First-principles data

[PBEsol on HSE06 geometries] monoclinic ZrO2, (Cl_O + La_Zr) complex, charge +1, spin 1/2, on the O site with 3 Zr at a mean 2.09 Å, about C1 symmetry, nucleus: Zr with 6 O at 2.03 to 2.32 Å and 1 Cl at 2.49 Å, 2.32 Å from the atom with the most spin (remark: this charge is never the stable one; the isotropic part lacks core polarization): ⁹¹Zr dipolar hyperfine term T (A∥ = a_iso + 2T) = -0.46 MHz
[r2SCAN on HSE06 geometries] monoclinic HfO2 in P21/c, Nb on Hf's site next to Zr on Hf's site, charge -1, spin 1, about C1 symmetry, nucleus: Zr with 7 O at 1.99 to 2.28 Å, part of the defect, 3.92 Å from the atom with the most spin (remark: hardly checked against measurements for such a metal; the isotropic part lacks core polarization; in a test radical the isotropic part was over 25% off the all-electron value): ⁹¹Zr dipolar hyperfine term T (A∥ = a_iso + 2T) = 0.50 MHz
[r2SCAN on HSE06 geometries] ordered Hf0.5Zr0.5O2 in Pc, (Al_Hf + Al_Hf) complex, polar orthorhombic phase, Hf and Zr in alternate (001) planes, charge -1, spin 1/2, about C1 symmetry, nucleus: Zr with 7 O at 2.05 to 2.35 Å, 3.52 Å from the atom with the most spin (remark: this charge is never the stable one; the isotropic part lacks core polarization; in a test radical the isotropic part was over 25% off the all-electron value): ⁹¹Zr dipolar hyperfine term T (A∥ = a_iso + 2T) = -0.38 MHz
[DD-PBE0 on HSE06 geometries] α-Al2O3 in R-3c, Cl on O's site next to Zr on Al's site, charge 0, spin 1, about C1 symmetry, nucleus: Zr with 5 O at 2.11 to 2.31 Å and 1 Cl at 2.35 Å, part of the defect and with the most spin (remark: hardly checked against measurements for such a metal; the ground state is unsure; the orbital term is left out, and may be large; the isotropic part lacks core polarization): ⁹¹Zr dipolar hyperfine term T (A∥ = a_iso + 2T) = -10.5 MHz